DFT results

r2SCAN predicts that Mn (I-43m) has a crystal density of 6.38 g/cm³, a ΔE vs. competing phases of 119 meV atom⁻¹, an energy of cohesion of 3.11 eV per atom and a DOS at the Fermi level of 0.92 per eV per atom. In the lab, it shows a density of 7.43 g/cm³ (α, 298 K) and a cohesive energy of 67.2 kcal/mol (heat of sublimation). r2SCAN gives AgCu3V4O12 (silver copper vanadium oxide) (Im-3) a total magnetic moment per atom of 0.00 μB/atom. HSE06 gives BeZnSi2P4 (I-4) a calculated smallest valence-to-conduction band separation at the same k-point of 1.97 eV. r2SCAN gives intermetallic Tc2Co3Al (Cmmm) (no spin) an atomic volume of 12.0 A^3/atom.